transition-state theory on HSE06-D3(BJ)//r2SCAN+rVV10 gives the reaction O-H* + Ru(EtCp)(dmpd) → O-Ru(EtCp)* + Hdmpd (Ru(EtCp)(dmpd) = (2,4-dimethylpentadienyl)(ethylcyclopentadienyl)ruthenium) at a full inhibitor layer of butylphosphonic acid (bound by BuPO3H2 + OH* → PC4H10O3* + H2O; 3.4 per nm²) on amorphous SiO2 with 4.1 OH per nm² (1.45 nm² cell, gas at 10 Pa) (remark: not checked against measurements; from a constrained structure, not a true saddle; one patch of a glass that a learned potential made; the slab has a lower form; with estimated vibrations) a log10 k_fwd (k_fwd in s⁻¹, adsorbed reactant) at 250 °C of -22.9.